DFT results

r²SCAN ΔSCF on r²SCAN+rVV10 geometries run on Mo(110) slab with a p(2×1) array of O adatoms in threefold-coordinated hollows (½ monolayer), surface Mo atom (bonded to O and 10 Mo, and to N of the adsorbate; 1.2 Å below the adsorbate-free surface's top heavy atom; one of 2 alike) beside intact adsorbed N2O, coverage 0.89 × 10¹⁴ cm⁻² (remark: at best metastable, as a reacted form is lower) finished: Mo 3d5/2 binding energy (referenced to the Fermi level, calibrated to one measured line) = 228.05 eV, Mo 3d5/2 core-level shift with respect to the substrate line = 0.16 eV, initial-state term of ΔEB(Mo 3d5/2) relative to the substrate line = 0.27 eV, final-state component of the Mo 3d5/2 CLS (referenced to the substrate line) = -0.11 eV